DFT results

DFT-r2SCAN gives a neutral C monovacancy (V_{C}) (next to 3 Nb and 1 Si) in NbSiC2 (Pmn2_1) (cell size N_atoms = 32) a near-Fermi-level density of states (DOS, window half-width ≈ 0.4 eV) of 0.388 states/eV per atom.
r2SCAN+rVV10 gives Au substituting for Zr (8-fold site) in Mn5Si3-type Zr5Si3 (P63/mcm) (1 in 20) a near-Fermi-level density of states (DOS, window half-width ≈ 0.4 eV) of 0.522 states/eV per atom.